compound	case	functional	remark	result
(111) surface of silicon with one H atop every top-layer Si atom	etch step (*Si)2Si(OH)2 + H2O(g) + NH3(g) → (*Si)Si(OH)3 + *SiH + NH3(g) (H2O breaking the Si-Si back bond, with NH3 as the proton's relay; once the site has reacted with 1 H2O), simulation cell with a 1.15 nm² cross-section parallel to the surface	transition-state theory on HSE06-D3(BJ)//r2SCAN+rVV10	r2SCAN+rVV10 missed its lab check on barriers; a higher saddle may lie on the way	log10 of the kinetic constant in s⁻¹ for the adsorbed molecule passing over the barrier at 25 °C -7.3; log10 of the kinetic constant in s⁻¹ for the adsorbed molecule passing over the barrier at 250 °C 0.9; log10 of the kinetic constant in s⁻¹ for the adsorbed molecule passing over the barrier at 600 °C 5.3
beta-Si$_{3}$N$_{4}$ (0001) surface, 6.0 NH$_{2}$/nm² + 6.0 NH/nm²	reaction N-MoCl4* + NH3 → N-MoCl3(NH2)* + HCl (co-reactant's ligand exchange; following N-H* + MoCl5 → N-MoCl4* + HCl; the grafted Mo is bonded to one N of the surface; one surface proton has also moved), cell cross-section 1.50 nm² parallel to the surface	transition-state theory on HSE06-D3(BJ)//r2SCAN+rVV10	r2SCAN+rVV10 missed its lab check on barriers; the products lie above the transition state	log10[k(300 °C)/s⁻¹], starting from the adsorbed state 3.0; log10[k(400 °C)/s⁻¹], starting from the adsorbed state 4.6
H-covered GaN(0001), with one Al atom in the nearest like top site that isn't bonded to the site	reaction H* + H* → H2(g) (recombinative desorption) at two neighbouring top atoms (Ga-H and Ga-H), H on 3 of every 4 surface atoms, 1.05 nm² slab cell	transition-state theory on HSE06-D3(BJ)//r2SCAN+rVV10	r2SCAN+rVV10 missed its lab check on barriers	log₁₀ of the first-order rate constant for barrier crossing at 700 °C, in s⁻¹ 0.8; log₁₀ of the first-order rate constant for barrier crossing at 900 °C, in s⁻¹ 3.2; log₁₀ of the first-order rate constant for barrier crossing at 1100 °C, in s⁻¹ 4.9
otherwise bare Si(001)-(2×1)	reaction SiH3* → SiH2* + H* (decomposition of an adsorbed fragment; the group's H moves to a surface Si atom that is three or more bonds from its site, and its Si atom bonds to a surface Ge atom that is bonded to its site) at the two atoms of one dimer (Si-SiH3 and Ge-H), cell cross-section 2.36 nm² parallel to the surface	transition-state theory on RPBE//r2SCAN+rVV10	r2SCAN+rVV10 missed its lab check on barriers; a bare dimer is flat rather than buckled in some state; a lower path may exist; a spin crossing wasn't calculated; a structure isn't fully relaxed; its electronic state is in doubt	log₁₀ of the first-order rate constant for barrier crossing at 400 °C, in s⁻¹ 4.6; log₁₀ of the first-order rate constant for barrier crossing at 600 °C, in s⁻¹ 6.4; log₁₀ of the first-order rate constant for barrier crossing at 800 °C, in s⁻¹ 7.5; log₁₀ of the first-order rate constant for barrier crossing at 1000 °C, in s⁻¹ 8.3
α-cristobalite SiO$_{2}$(101) with 4.9 Q3 silanols (single Si-OH) per nm²	reaction O-SiH2(NEt2)* + N2O → O-SiH(NEt2)(OH)* + N2 (oxidant's insertion; following O-H* + SiH2(NEt2)2 → O-SiH2(NEt2)* + HNEt2; the grafted Si is bonded to one O of the surface), cell cross-section 1.63 nm² parallel to the surface	transition-state theory on ωB97M-V//r2SCAN+rVV10	not checked against measurements	log10[k(300 °C)/s⁻¹], starting from the adsorbed state -6.8; log10[k(400 °C)/s⁻¹], starting from the adsorbed state -3.9
Ge(110):H (1 H per top Ge)	etch step (*Ge)(*GeH)GeF2 + HF(g) + H2O(g) → (*Ge)GeF3 + *GeH2 + H2O(g) (HF breaking the Ge-Ge chain bond, with H2O as the proton's relay; once the site has reacted with 1 HF), computational cell spanning 1.36 nm² in the surface plane	transition-state theory on HSE06-D3(BJ)//r2SCAN+rVV10	r2SCAN+rVV10 missed its lab check on barriers	log base 10 of the per-second reaction rate constant of the adsorbed species at 25 °C -17.5; log base 10 of the per-second reaction rate constant of the adsorbed species at 250 °C -5.2; log base 10 of the per-second reaction rate constant of the adsorbed species at 600 °C 1.3
stepped 4H-SiC(000-1) surface with bilayer steps, H-terminated except at the reaction site	reaction C3H8(g) → CH(CH3)2* + H* (dissociative adsorption; CH(CH3)2 goes to the Si atom and H to the C atom) at an atom of a step's edge and the lower terrace's nearest (bare Si and bare C), cell cross-section 2.62 nm² parallel to the surface	transition-state theory on HSE06-D3(BJ)//r2SCAN+rVV10	r2SCAN+rVV10 missed its lab check on barriers	log10[k(1100 °C)/s⁻¹], starting from the adsorbed state 11.5; log10[k(1350 °C)/s⁻¹], starting from the adsorbed state 11.8
(0001)-oriented α-Al$_{2}$O$_{3}$ with a hydroxylated surface, 15.3 bridge-bonded OH per nm²	reaction O-AlMeCl* + H2O → O-AlCl(OH)* + CH4 (co-reactant's ligand exchange; following O-H* + AlMe2Cl → O-AlMeCl* + CH4; the grafted Al is bonded to one O and two OH of the surface), cell cross-section 1.37 nm² parallel to the surface	transition-state theory on r2SCAN+rVV10	this method missed its lab check on barriers	log10[k(300 °C)/s⁻¹], starting from the adsorbed state 7.1; log10[k(400 °C)/s⁻¹], starting from the adsorbed state 7.8
clean Si0.75Ge0.25(001)-2×1, strained to the lattice of Si (−1.0%)	reaction GeH4(g) → GeH3* + H* (dissociative adsorption; GeH3 goes to the Ge atom and H to the Si atom) at the two atoms of one dimer (bare Si and bare Ge), 2.36 nm² cell	transition-state theory on rev-vdW-DF2//r2SCAN+rVV10	r2SCAN+rVV10 missed its lab check on barriers; one random arrangement of the alloy; other bonds change too	log10[k(800 °C)/s⁻¹], starting from the adsorbed state 10.9; log10[k(1000 °C)/s⁻¹], starting from the adsorbed state 11.2
hydroxylated β-Ga2O3(010), with 5.8 terminal OH and 5.8 bridging OH per nm²	reaction O-H* + GaEt3 → O-GaEt2* + C2H6 (first ligand exchange), 1.37 nm² cell	transition-state theory on rev-vdW-DF2//r2SCAN+rVV10	r2SCAN+rVV10 missed its lab check on barriers; a lower path may exist	log10[k(100 °C)/s⁻¹], starting from the adsorbed state 4.0; log10[k(200 °C)/s⁻¹], starting from the adsorbed state 5.8; log10[k(300 °C)/s⁻¹], starting from the adsorbed state 6.9; log10[k(400 °C)/s⁻¹], starting from the adsorbed state 7.7
bare amorphous HfO2	etch step SOCl2(g) → Cl (on 1 Hf) + SOCl (on 1 Hf and 1 O) (SOCl2 breaking its S-Cl bond), 1.19 nm² cell	transition-state theory on ωB97M-V//r2SCAN+rVV10	not checked against measurements; one patch of a glass that a learned potential made	log10 of the kinetic constant in s⁻¹ for the adsorbed molecule passing over the barrier at 25 °C 4.4; log10 of the kinetic constant in s⁻¹ for the adsorbed molecule passing over the barrier at 250 °C 7.7; log10 of the kinetic constant in s⁻¹ for the adsorbed molecule passing over the barrier at 600 °C 9.4
AlN(10-10), with one NH2 on each top Al and one H on each top N	reaction N-H* + AlBr3 → N-AlBr2* + HBr (first ligand exchange), 0.93 nm² cell	transition-state theory on rev-vdW-DF2//r2SCAN+rVV10	r2SCAN+rVV10 missed its lab check on barriers; the products lie above the transition state	log10[k(100 °C)/s⁻¹], starting from the adsorbed state 5.4; log10[k(200 °C)/s⁻¹], starting from the adsorbed state 6.8; log10[k(300 °C)/s⁻¹], starting from the adsorbed state 7.7; log10[k(400 °C)/s⁻¹], starting from the adsorbed state 8.3